DFT results

r²SCAN+U shifted to the HSE06 gap predicts that tetragonal FeMoO6Ti (space group P42nm) has a long-wavelength refractive index of 2.82, an ion-clamped dielectric constant of 7.97, a real part of the complex refractive index at 589 nm of 3.02, an optical birefringence (λ → ∞) of 0.216, a birefringence value (Δn) at λ = 589 nm of 0.798 and a direct optical absorption onset E_onset at 1 μm⁻¹ of 1.28 eV.
r²SCAN shifted to the HSE06 gap predicts that tetragonal GeLi3NaO4 (space group I41/a) has a long-wavelength refractive index of 1.62, an ion-clamped dielectric constant of 2.64, a real part of the complex refractive index at 589 nm of 1.64, an optical birefringence (λ → ∞) of 0.005, a birefringence value (Δn) at λ = 589 nm of 0.005 and a reciprocal dispersive power of 50.
r²SCAN shifted to the HSE06 gap predicts that orthorhombic F5K2Sb (space group Cmcm) has a long-wavelength refractive index of 1.55, an ion-clamped dielectric constant of 2.40, a real part of the complex refractive index at 589 nm of 1.57, an optical birefringence (λ → ∞) of 0.060, a birefringence value (Δn) at λ = 589 nm of 0.067 and a reciprocal dispersive power of 43.
r²SCAN+rVV10 shifted to the HSE06 gap gives monoclinic C12H20Ge2O2 (space group P21/c) a long-wavelength refractive index of 1.68, an ion-clamped dielectric constant of 2.83, a real part of the complex refractive index at 589 nm of 1.73, an optical birefringence (λ → ∞) of 0.227, a birefringence value (Δn) at λ = 589 nm of 0.283 and a direct optical absorption onset E_onset at 1 μm⁻¹ of 3.71 eV.
r²SCAN shifted to the HSE06 gap gives orthorhombic BaCa2N4W (space group Pmn21) a long-wavelength refractive index of 2.25, an ion-clamped dielectric constant of 5.04, a real part of the complex refractive index at 589 nm of 2.35, an optical birefringence (λ → ∞) of 0.017, a birefringence value (Δn) at λ = 589 nm of 0.023 and a reciprocal dispersive power of 17.
r²SCAN+rVV10 shifted to the HSE06 gap gives α-CuH4O4P2 a long-wavelength refractive index of 1.67, an ion-clamped dielectric constant of 2.79, a real part of the complex refractive index at 589 nm of 1.69, an optical birefringence (λ → ∞) of 0.067, a birefringence value (Δn) at λ = 589 nm of 0.073 and a reciprocal dispersive power of 50.
r²SCAN shifted to the HSE06 gap gives cubic AlHfIrRu (space group F-43m) a long-wavelength refractive index of 5.47, an ion-clamped dielectric constant of 29.9, a real part of the complex refractive index at 589 nm of 4.94, a direct optical absorption onset E_onset at 1 μm⁻¹ of 0.64 eV, a calculated absorption onset energy minus bandgap of 0.05 eV and a direct optical absorption onset E_onset at 10 μm⁻¹ of 1.07 eV.
r²SCAN+rVV10 shifted to the HSE06 gap predicts that triclinic Ag2Br8KRe (space group P-1) has a long-wavelength refractive index of 3.85, an ion-clamped dielectric constant of 14.8, a real part of the complex refractive index at 589 nm of 1.89, an optical birefringence (λ → ∞) of 3.014, a birefringence value (Δn) at λ = 589 nm of 1.592 and a direct optical absorption onset E_onset at 1 μm⁻¹ of 0.54 eV.
r²SCAN+rVV10 shifted to the HSE06 gap gives Ba4HfS6 (space group R-3c) a long-wavelength refractive index of 2.32, an ion-clamped dielectric constant of 5.37, a real part of the complex refractive index at 589 nm of 2.46, an optical birefringence (λ → ∞) of 0.030, a birefringence value (Δn) at λ = 589 nm of 0.034 and a reciprocal dispersive power of 11.
r²SCAN+rVV10 shifted to the HSE06 gap predicts that Cs2OsO5 (space group Fmm2) has a long-wavelength refractive index of 1.91, an ion-clamped dielectric constant of 3.64, a real part of the complex refractive index at 589 nm of 2.00, an optical birefringence (λ → ∞) of 0.243, a birefringence value (Δn) at λ = 589 nm of 0.314 and a reciprocal dispersive power of 11.
r²SCAN shifted to the HSE06 gap gives monoclinic FrH2N (space group P21/m) a long-wavelength refractive index of 1.71, an ion-clamped dielectric constant of 2.93, a real part of the complex refractive index at 589 nm of 1.75, an optical birefringence (λ → ∞) of 0.077, a birefringence value (Δn) at λ = 589 nm of 0.118 and a direct optical absorption onset E_onset at 1 μm⁻¹ of 2.99 eV.
r²SCAN+rVV10 shifted to the HSE06 gap predicts that monoclinic Se2Ta (space group C2/m) has a long-wavelength refractive index of 3.77, an ion-clamped dielectric constant of 14.2, a real part of the complex refractive index at 589 nm of 4.11, an optical birefringence (λ → ∞) of 1.383, a birefringence value (Δn) at λ = 589 nm of 1.831 and a direct optical absorption onset E_onset at 1 μm⁻¹ of 0.83 eV.
r²SCAN+rVV10 shifted to the HSE06 gap gives monoclinic F4GaH (space group C2/c) a long-wavelength refractive index of 1.44, an ion-clamped dielectric constant of 2.07, a real part of the complex refractive index at 589 nm of 1.44, an optical birefringence (λ → ∞) of 0.053, a birefringence value (Δn) at λ = 589 nm of 0.054 and a reciprocal dispersive power of 110.
r²SCAN shifted to the HSE06 gap predicts that tetragonal KO3 (space group I4/mcm) has a long-wavelength refractive index of 1.56, an ion-clamped dielectric constant of 2.44, a real part of the complex refractive index at 589 nm of 1.60, an optical birefringence (λ → ∞) of 0.254, a birefringence value (Δn) at λ = 589 nm of 0.286 and a reciprocal dispersive power of 16.
r²SCAN+rVV10 shifted to the HSE06 gap predicts that trigonal CaCl6ScTl (space group P-31c) has a long-wavelength refractive index of 1.78, an ion-clamped dielectric constant of 3.16, a real part of the complex refractive index at 589 nm of 1.82, an optical birefringence (λ → ∞) of 0.003, a birefringence value (Δn) at λ = 589 nm of 0.001 and a reciprocal dispersive power of 28.
r²SCAN shifted to the HSE06 gap predicts that vimsite (B2CaH4O6) has a long-wavelength refractive index of 1.60, an ion-clamped dielectric constant of 2.55, a real part of the complex refractive index at 589 nm of 1.61, an optical birefringence (λ → ∞) of 0.014, a birefringence value (Δn) at λ = 589 nm of 0.014 and a reciprocal dispersive power of 88. When it is measured, the refractive index is 1.585 (vimsite, at 589 nm, least principal value).
r²SCAN+U shifted to the HSE06 gap gives monoclinic Mn2O14RaSi4Sr2 (space group C2) a long-wavelength refractive index of 1.76, an ion-clamped dielectric constant of 3.10, a real part of the complex refractive index at 589 nm of 1.79, an optical birefringence (λ → ∞) of 0.066, a birefringence value (Δn) at λ = 589 nm of 0.078 and a reciprocal dispersive power of 38.
r²SCAN+rVV10 shifted to the HSE06 gap predicts that rhombohedral BaS2Sr (space group R3m) has a long-wavelength refractive index of 2.10, an ion-clamped dielectric constant of 4.43, a real part of the complex refractive index at 589 nm of 2.19, an optical birefringence (λ → ∞) of 0.052, a birefringence value (Δn) at λ = 589 nm of 0.065 and a reciprocal dispersive power of 18.
r²SCAN+rVV10 shifted to the HSE06 gap predicts that CsYGe2Cl8 (space group P-1) has a long-wavelength refractive index of 1.83, an ion-clamped dielectric constant of 3.37, a real part of the complex refractive index at 589 nm of 1.88, an optical birefringence (λ → ∞) of 0.091, a birefringence value (Δn) at λ = 589 nm of 0.104 and a reciprocal dispersive power of 24.
r²SCAN+U shifted to the HSE06 gap gives trigonal CaCeCl6In (space group P-31c) a long-wavelength refractive index of 1.66, an ion-clamped dielectric constant of 2.77, a real part of the complex refractive index at 589 nm of 1.69, an optical birefringence (λ → ∞) of 0.017, a birefringence value (Δn) at λ = 589 nm of 0.017 and a reciprocal dispersive power of 41.
r²SCAN shifted to the HSE06 gap gives orthorhombic LaO3Rb3 (space group Imma) a long-wavelength refractive index of 1.78, an ion-clamped dielectric constant of 3.17, a real part of the complex refractive index at 589 nm of 1.83, an optical birefringence (λ → ∞) of 0.035, a birefringence value (Δn) at λ = 589 nm of 0.036 and a direct optical absorption onset E_onset at 1 μm⁻¹ of 3.41 eV.
r²SCAN shifted to the HSE06 gap gives monoclinic CdF8In2 (space group C2/m) a long-wavelength refractive index of 1.50, an ion-clamped dielectric constant of 2.26, a real part of the complex refractive index at 589 nm of 1.52, an optical birefringence (λ → ∞) of 0.028, a birefringence value (Δn) at λ = 589 nm of 0.029 and a reciprocal dispersive power of 68.
r²SCAN shifted to the HSE06 gap gives trigonal BaH6LaNa (space group P3) a long-wavelength refractive index of 1.95, an ion-clamped dielectric constant of 3.81, a real part of the complex refractive index at 589 nm of 2.03, an optical birefringence (λ → ∞) of 0.022, a birefringence value (Δn) at λ = 589 nm of 0.019 and a reciprocal dispersive power of 18.
r²SCAN+U shifted to the HSE06 gap predicts that rhombohedral AgCl6LiMn2 (space group R3) has a long-wavelength refractive index of 1.84, an ion-clamped dielectric constant of 3.37, a real part of the complex refractive index at 589 nm of 1.87, an optical birefringence (λ → ∞) of 0.014, a birefringence value (Δn) at λ = 589 nm of 0.014 and a reciprocal dispersive power of 37.